{"formula": "NH* on Co/Si-terminated CoSi(100)", "xc": "RPBE//rev-vdW-DF2", "remark": "the same calculation in rev-vdW-DF2 missed its lab check", "formation energy referenced to gas-phase NH₃ and H₂ [eV]": 0.37}
{"formula": "ordinary oxygen site in the vicinity of the interface of amorphous Al₂O₃ on amorphous InGaZnO₄", "case": "3.8 Å into the amorphous InGaZnO4 from interface 1, total charge +1, reaction: O-H → H on another O, sought towards the channel's middle", "xc": "r²SCAN", "remark": "one path at one site in one model; the reactants have a lower arrangement; not checked against measurements", "barrier for the forward reaction [eV]": 0.45, "energy of the final state relative to the initial state [eV]": -0.77}
{"formula": "TiN (titanium nitride)", "sg": "Fm-3m", "case": "vacancy-assisted Cu migration, on Ti's site, paired with a vacancy of Ti, rich limits set by the pure elements or spontaneous vacancies, ignoring other compounds", "xc": "optB86b-vdW on r2SCAN geometries", "remark": "the same calculation in r2SCAN missed its lab check; diffusion in real samples may be far faster", "activation energy of diffusion with equilibrium vacancies, Ti-rich [eV]": 5.47, "activation energy of diffusion with equilibrium vacancies, N-rich [eV]": 2.96}
{"formula": "zinc blende aluminum antimonide", "case": "Al-site As, neutral", "xc": "HSE", "remark": "from a small supercell, whose images affect the defect strongly", "As-Sb bond length (4 nearest Sb atoms) [Å]": 2.77, "stretching force constant between arsenic and each of its 4 nearest antimony atoms [eV/Å²]": 3.8}
{"formula": "Cu2O(100) with 5.6 bridging OH per nm² (a model of copper's native oxide)", "case": "reaction O-H* + HfCpCl3 → O-HfCl3* + CpH (HfCpCl3 = trichloro(cyclopentadienyl)hafnium), 1.43 nm² cell, gas at 10 Pa", "xc": "transition-state theory on r2SCAN+rVV10", "remark": "this method missed its lab check on sticking probabilities; includes a rearrangement of the surface; with estimated vibrations", "common logarithm of the net per-site reaction rate in s⁻¹ at 150 °C, competition from other reactions ignored": 2.3, "common logarithm of the net per-site reaction rate in s⁻¹ at 250 °C, competition from other reactions ignored": 3.3, "common logarithm of the net per-site reaction rate in s⁻¹ at 350 °C, competition from other reactions ignored": 2.6, "common logarithm of the net per-site reaction rate in s⁻¹ at 450 °C, competition from other reactions ignored": 2.0}
{"formula": "amorphous InGaZnO4 (cooled at 270 K/ps)", "case": "O atom (bonded to 2 Ga and 1 Zn; 3.24 Å from the defect) at an O vacancy holding one H (charge -1; as H on metal; the missing O was bonded to 2 In and 1 Ga; nearest metals Zn at 1.7 Å, In at 2.0 Å, In at 2.5 Å, Zn at 3.0 Å and Ga at 3.5 Å)", "xc": "LAK on r2SCAN geometries", "remark": "such values missed their lab check; a learned potential made the glass; it may ionize in a larger cell; metals trap two of the electrons, and in HSE06 such forms are almost never as stable as charge +1", "C_Q(¹⁷O) [MHz]": 5.06}
{"formula": "H/Ge(110) surface, H-covered everywhere but the reaction site", "case": "reaction CH3* + H* → CH4(g) (recombinative desorption) at two bonded surface atoms (Ge-CH3 and Sn-H), 1.36 nm² cell", "xc": "HSE06-D3(BJ)//r2SCAN+rVV10 with a CCSD(T) cluster correction", "remark": "not checked against measurements; the surface rearranged as it relaxed", "ΔE_rxn (separated products) [eV]": 0.65, "energy change of reaction up to the adsorbed products [eV]": 0.48, "energy of desorption of the gaseous product [eV]": 0.17}
{"formula": "Pd adatom on freestanding pristine 1H-MoS₂ monolayer, biaxially stretched by 6%", "xc": "HSE06+rVV10 on r2SCAN+rVV10 geometries", "remark": "not checked against measurements; assumes that the spin changes freely", "through-sheet diffusion barrier from where the atom lands [eV]": 1.96}
{"formula": "the reaction Rh(hfac)(CO)* → Rh(hfac)* + CO* on Rh(111)", "case": "hfac: hexafluoroacetylacetonate", "xc": "optB88-vdW//rev-vdW-DF2", "remark": "the same calculation in rev-vdW-DF2 missed its lab check", "ETS − EIS, with the adsorbed reactant as initial state [eV]": 0.51}
{"formula": "isolated neutral Si–Ca atom pair", "case": "lowest electronic state found, spin-unrestricted", "xc": "scalar-relativistic r2SCAN", "expectation value of S² at a separation of 1.6 Å": 0.00, "expectation value of S² at a separation of 1.8 Å": 0.00, "expectation value of S² at a separation of 2 Å": 2.01, "expectation value of S² at a separation of 2.2 Å": 2.48, "expectation value of S² at a separation of 2.4 Å": 2.50}
{"formula": "CHF₃ adsorbed at the fluorinated (0001) face of α-Al₂O₃, 15.3 bridging F per square nanometre", "case": "coverage 0.73 per nm², intact", "xc": "HSE06-D3//r2SCAN+rVV10", "remark": "not checked against measurements", "electronic adsorption energy ΔE_ads, exothermic negative [eV]": -0.19}
{"formula": "free-standing HfO₂ slab (parent phase: monoclinic P21/c, orientation: (-111), cation layers: 5)", "case": "with 1 × (O replaced by 2 F) on each face per 44 Å² cell", "xc": "one-shot HSE06 on r2SCAN+rVV10 orbitals and geometries", "remark": "not checked against measurements; the k-mesh can miss a band edge", "ionisation energy I (mean of top and bottom faces) [eV]": 8.19, "electron affinity averaged over both surfaces [eV]": 2.29, "theoretical band gap Eg (counting any surface states) [eV]": 5.90}
{"formula": "W(110) (clean surface)", "case": "reaction Hf(OiPr)4 → Hf(OiPr)3* + OiPr* (Hf(OiPr)4 = tetraisopropoxohafnium) at a full inhibitor layer of butanethiol (bound by BuSH → C4H9* + S* + ½ H2; 2.7 per nm²), less one molecule per cell,, 1.48 nm² cell", "xc": "r2SCAN+rVV10", "remark": "not checked against measurements; the inhibitors move aside, over an unknown barrier", "reaction energy with the products still adsorbed, referenced to the separated reactants [eV]": -1.42}
{"formula": "aqueous reaction in which the HO₂⁻ anion oxidizes the gallium–arsenic bond of the GaAs model cluster Ga(OH)₂(H₂O)-AsH₂", "case": "3 further explicit waters, etchant at 1 mol/L, multistep oxidation", "xc": "PBE0-D3(BJ)/SMD//B3LYP-D4", "remark": "this method missed its lab check; includes the metal's uptake of water; the metal may hold too few waters", "Gibbs free energy change from the separated reactants to the product complex at 25 °C [kJ mol⁻¹]": -346.4}
{"formula": "loss of I⁻ from OsI₂ on gas-phase electron attachment to leave neutral OsI", "xc": "r2SCAN-D4//ωB97X-D3(BJ)", "remark": "not checked against measurements; includes a large, rough spin-orbit shift; an electronic state is unsure", "thermodynamic threshold energy at 0 K [eV]": -0.01}
{"formula": "loss of I⁻ from SiHF₂I on gas-phase electron attachment to leave neutral SiHF₂", "xc": "B2GP-PLYP-D3(BJ)//ωB97X-D3(BJ)", "remark": "not checked against measurements", "thermodynamic threshold energy at 0 K [eV]": 0.40}
{"formula": "aqueous cleavage of the Ga-O bond of Ga(OH)2(H2O)-OZn(OH)(H2O)2 (a cluster model of an oxide of In, Ga, Zn or Sn, such as IGZO or ITO) by acid hydrolysis with H3O⁺", "case": "3 further explicit waters, etchant at 1 mol/L, hydrolysis", "xc": "ωB97M-V/SMD//B3LYP-D4", "remark": "this method missed its lab check; the change with temperature is unreliable; the metal has fewer neighbors than in many solids, so may react far more easily than its film; the metal may hold too few waters; ωB97M-V's barriers on metals are below measured ones; forms with a further bridge, which can be much lower, were left out", "Gibbs free energy barrier at 80 °C (largest rise from the reactants or any preceding minimum) [kJ mol⁻¹]": 71.0, "log10(k_Eyring/s⁻¹) per bond at 80 °C with 1 mol/L etchant": 2.4, "Gibbs free energy barrier at 160 °C (largest rise from the reactants or any preceding minimum) [kJ mol⁻¹]": 73.1, "log10(k_Eyring/s⁻¹) per bond at 160 °C with 1 mol/L etchant": 4.1}
{"formula": "wurtzite ZnO with Li on 4.17% of the cation sites and Y on 4.17% of the cation sites", "case": "stress-free, one quasi-random Zn44Li2Y2O48 cell", "xc": "DFT-LDA", "remark": "not checked against measurements", "piezoelectric coupling coefficient kt^2 [%]": 11.4}
{"formula": "MoRhP", "sg": "Pnma", "case": "r2SCAN structure, axes b < a < c", "xc": "r2SCAN + Boltzmann transport with a constant mean free path", "remark": "this method missed its lab check; the mean Hall coefficient's sign depends on the scattering that is assumed; so anisotropic that a polycrystal's value can lie far from the mean", "ordinary Hall effect (OHE) coefficient in a weak a-axis magnetic field at 295 K (negative for electrons) [×10⁻¹⁰ m³/C]": 6.33, "normal Hall coefficient at 295 K (low field along b, negative for n-type conduction) [×10⁻¹⁰ m³/C]": -17.4, "ordinary Hall resistivity per unit field ρH/B at 295 K for weak B along c (negative for electron-like conduction) [×10⁻¹⁰ m³/C]": -5.84, "295 K ordinary Hall coeff. (low field, avg. over directions, − for electrons, + for holes) [×10⁻¹⁰ m³/C]": -5.64}
{"formula": "amorphous In-Zn mixed oxide with a molar In-to-Zn ratio of 1:1", "case": "In atom (bonded to 6 O; 2.50 Å from the defect) at interstitial H (charge +1; as a hydroxyl; nearest metals Zn at 2.4 Å, In at 2.5 Å, Zn at 2.6 Å, In at 2.6 Å and In at 2.7 Å)", "xc": "r²SCAN", "remark": "such values missed their lab check, which had only other elements; a learned potential made the glass", "¹¹⁵In C_Q [MHz]": 110, "asymmetry parameter η of the electric field gradient tensor": 0.77}
{"formula": "CaPdCd", "sg": "Pnma", "case": "r2SCAN structure, axes b < a < c", "xc": "HSE06 + Boltzmann transport with a constant mean free path", "remark": "not checked against measurements", "relative resistivity change in a transverse magnetic field (orbital effect, averaged over three axes, B times mean free path of 100 T nm) [%]": 3.5, "relative resistivity change in a transverse magnetic field (orbital effect, averaged over three axes, B times mean free path of 1000 T nm) [%]": 64, "orbital LMR at B × MFP = 100 T nm (mean of three axes) [%]": 1.9, "orbital LMR at B × MFP = 1000 T nm (mean of three axes) [%]": 28}
{"formula": "isolated neutral Na–Mg atom pair", "case": "lowest electronic state found, spin-unrestricted", "xc": "scalar-relativistic ωB97M-V", "remark": "unlike r2SCAN's", "2M_S at R = 0.6 Å": 1}
{"formula": "gas-phase reaction BCpMe2 → BCpMe + Me", "xc": "PBE0-D3(BJ)", "d_reactant(B-C), leaving ligand [Å]": 1.569, "total Mayer-Wiberg bond order to the leaving ligand": 1.03, "relaxed force constant of the dissociating bond [N/m]": 364, "q_Bader(LG), reactant (LG = leaving group) [e]": -0.67, "unrelaxed electronic dissociation energy [kJ mol⁻¹]": 485}
{"formula": "vacant O site near the boundary between non-crystalline SiO₂ and non-crystalline InGaZnO₄ (model 2)", "case": "1.8 Å into the amorphous SiO2 from interface 2, at a site bonded to 1 In + 1 Si", "xc": "HSE", "remark": "one site in one model; one charge is only metastable; not converged with the cell's size; this method missed its lab check", "(+2/+1) charge transition level above the a-InGaZnO₄ VBM [eV]": 3.39, "conduction band minimum of amorphous InGaZnO₄ minus the (+2/+1) charge transition level [eV]": -0.76, "(+2/+1) charge transition level above the a-SiO₂ VBM [eV]": 4.21, "conduction band minimum of amorphous SiO₂ minus the (+2/+1) charge transition level [eV]": 3.26, "(+2/0) charge transition level above the a-InGaZnO₄ VBM [eV]": 2.79, "conduction band minimum of amorphous InGaZnO₄ minus the (+2/0) charge transition level [eV]": -0.17}